Formula; Space group; Method; Result
tetragonal HfZrBi; I4mm, #107; r²SCAN; "nearest-neighbour Hf–Bi distance 3.11 Å; nearest-neighbour Zr–Bi distance 3.12 Å"
hexagonal Ni7Ge; P-6m2, #187; r²SCAN; "shortest Ni–Ni distance 2.43 Å; nearest-neighbour Ni–Ge distance 2.48 Å"
Ca2AgCoN2; Pmmm; r²SCAN; "nearest-neighbour Co–N distance 1.76 Å; nearest-neighbour Ag–N distance 2.05 Å; nearest-neighbour Ca–N distance 2.43 Å"
monoclinic In2Ga3Bi; C2/m, #12; r²SCAN; "shortest Ga–Ga distance 2.50 Å; nearest-neighbour In–Ga distance 2.79 Å; nearest-neighbour Ga–Bi distance 3.05 Å"
triclinic C19H15N3O3; P-1, #2; r²SCAN+rVV10; "nearest-neighbour H–N distance 1.02 Å; nearest-neighbour C–H distance 1.08 Å; nearest-neighbour C–N distance 1.15 Å; nearest-neighbour C–O distance 1.23 Å; nearest-neighbour O–N distance 1.23 Å; shortest C–C distance 1.35 Å"
Cs2TeCl4F2; I4/mmm; r²SCAN+rVV10; "nearest-neighbour Te–F distance 2.05 Å; nearest-neighbour Te–Cl distance 2.57 Å; nearest-neighbour Cs–Cl distance 3.58 Å"
monoclinic Ca2CuAs2; C2/m, #12; r²SCAN; "nearest-neighbour Cu–As distance 2.35 Å; nearest-neighbour Ca–As distance 2.97 Å"
Zr5NbC6; C2/m; r²SCAN; "nearest-neighbour Nb–C distance 2.29 Å; nearest-neighbour Zr–C distance 2.33 Å"